DFT results

At the DFT (r2SCAN) level, SnZnAg2S4 (space group I-4) (at p = 8 GPa) (remark: without LO-TO splitting) shows a highest-frequency Γ mode without LO–TO splitting of 388 1/cm.